DFT results

At the ωB97X-D3(BJ) level, the post-reaction complex of the ligand exchange TaH2F3 + AlH3 → TaH3F2 + AlH2F in the gas phase (singlet spin state) shows a Ta-F distance (bond that the reaction breaks) of 3.86 Å, a Ta-F Mayer bond order (bond that the reaction breaks) of 0.00, a Al-H distance (bond that the reaction breaks) of 2.50 Å, a Al-H Mayer bond order (bond that the reaction breaks) of 0.04, a Ta-H distance (bond that the reaction forms) of 1.75 Å and a Ta-H Mayer bond order (bond that the reaction forms) of 0.95.